Simulation summary

In3Mg5Na2 in #139 by r2SCAN with the coupling to phonons => γ (r2SCAN, with SOC correction if any) 8.59 mJ/(mol K²)
Cu2Ni5Ta in #139 by Eliashberg theory (on r2SCAN's linear response, with PBEsol's spin-orbit correction) => γ (r2SCAN, with SOC correction if any) 8.98 mJ/(mol K²), anisotropic Eliashberg Tc with the r2SCAN functional (incl. SOC correction, if any) 0.0 K, λ 0.15, superconducting critical temperature T_c from the isotropic Eliashberg equations 0.0 K, λ × mean-squared phonon energy from r2SCAN (SOC correction included, if any) 73 meV², r2SCAN logarithmically averaged phonon energy ħω_log, with the spin-orbit coupling correction if any 19.9 meV
HfTi2C3 in Immm by Eliashberg theory (on r2SCAN's linear response, with PBEsol's spin-orbit correction) => γ (r2SCAN, with SOC correction if any) 2.03 mJ/(mol K²), anisotropic Eliashberg Tc with the r2SCAN functional (incl. SOC correction, if any) 0.0 K, λ 0.22, superconducting critical temperature T_c from the isotropic Eliashberg equations 0.0 K, λ × mean-squared phonon energy from r2SCAN (SOC correction included, if any) 591 meV², r2SCAN logarithmically averaged phonon energy ħω_log, with the spin-orbit coupling correction if any 43.1 meV
Li2AgGa2 in R-3m by r2SCAN with the coupling to phonons => γ (r2SCAN, with SOC correction if any) 3.57 mJ/(mol K²)